Simulation summary

At the hybrid DFT (HSE06) level, VTi3C3N [R3m] shows a density of electronic states g(E) within roughly 0.2 eV on either side of the Fermi level of 0.217 states/eV per atom.

According to DFT (PBEsol), γ-molybdenum monocarbide [P-6m2] (+2% uniaxial deformation along [1-100], cell otherwise fixed) has a density of electronic states g(E) within roughly 0.2 eV on either side of the Fermi level of 0.217 states/eV per atom, an average band velocity magnitude at E_F of 5.594 10⁵ m/s, a strain energy of 8.213 meV per atom and a uniaxial stress σ (positive in tension) of 12.64 GPa.

At the HSEsol level, Co2ZrSi2 [I4/mmm] (+3% biaxial strain in the (100) plane) shows a density of electronic states g(E) within roughly 0.2 eV on either side of the Fermi level of 0.301 states/eV per atom.

At the DFT (r2SCAN) level, CoFe5 [Amm2] (remark: doubtful: it relaxed to a cell whose proportions differ from the given one's by over 8%) shows a density of electronic states g(E) within roughly 0.2 eV on either side of the Fermi level of 0.693 states/eV per atom, a degree of spin polarisation around E_F of -62.17 % and a max. atomic spin moment m_s of 2.892 μB.